Calculated properties

Calculations on AlPt₂Ba₂ (101̄0) (space group R3̄m, #166) (t_film = 3.8 Å) with HSE (remark: doubtful: the cells may differ in a second way, such as a distortion that only some of them made, so their differences needn't come from the stated change) yield a vacuum work function of 2.35 eV.

Calculations on Pd₅Mo (101̄0) (space group P6̄2m, #189) (t_film = 16.5 Å) with GGA-PBEsol yield a vacuum work function of 4.88 eV.

Calculations on Al₅NiRu₄ (101) (space group P4/mmm, #123) (t_film = 11.7 Å) with HSE yield a vacuum work function of 3.72 eV.

With r²SCAN, we obtain for Co₃Fe (112̄0) (space group R3̄m, #166) (t_film = 4.9 Å) a vacuum work function of 4.34 eV.

With GGA-PBEsol, we obtain for the (100) surface of VGa3 (space group I4/mmm) (3.7 Å film) a vacuum work function of 4.47 eV.

With GGA-PBEsol, we obtain for Zr₃Te (110) (space group P4/mmm, #123) (t_film = 5.2 Å) a vacuum work function of 3.82 eV.

With HISS, we obtain for AuPdSrSi₂ (100) (space group I4̄m2, #119) (t_film = 4.3 Å) (remark: doubtful) a vacuum work function of 3.77 eV.

With HSE, we obtain for the (10-10) surface of Ta3Nb3Pt2 (space group R32) (4.2 Å film) a vacuum work function of 3.89 eV.

With GGA-PBEsol, we obtain for the (0001) surface of HfPd3 (space group R-3m) (11.5 Å film) a vacuum work function of 5.01 eV.

With r²SCAN+D3(BJ)-ATM, we obtain for Sn₂PdMg₂ (001) (space group I4₁/amd, #141) (t_film = 19.6 Å) a vacuum work function of 4.04 eV.

Calculations on Ga₂Ni₂Sr (100) (space group P4/nmm, #129) (t_film = 8.4 Å) with HSE yield a vacuum work function of 3.44 eV.

With LDA, we obtain for Sn₂Ge₃C (100) (space group Imm2, #44) (t_film = 5.8 Å) a vacuum work function of 4.64 eV.

Calculations on the (110) surface of Pt2AgB (space group P21/m) (12.5 Å film) with AM05 yield a vacuum work function of 4.88 eV.

Calculations on AlFeMnTi (110) (space group F4̄3m, #216) (t_film = 6.2 Å) with GGA-PBEsol (remark: doubtful) yield a vacuum work function of 4.72 eV.

With r²SCAN, we obtain for Pt₃Ba (112̄0) (space group R3̄m, #166) (t_film = 9.1 Å) a vacuum work function of 3.78 eV.

With GGA-PBEsol, we obtain for RhCoBaGe₂ (100) (space group I4̄m2, #119) (t_film = 8.1 Å) a vacuum work function of 3.55 eV.